DFT-r2SCAN predicts that V_Ga near the interface of Al2O3 on Ga-terminated GaAs(001) (d = 0.1 Å from interface 1 on the GaAs side, upper GaAs (001) face with cation termination contacting Al2O3, 2×As + 3×O coordination) (remark: one site in one model; shallow levels aren't counted; includes a wider rearrangement of the stack) has an equilibrium trap charge state with the Fermi level at Ev of GaAs of -1 e and a stable charge q at the GaAs conduction-band edge Fermi level position of -3 e.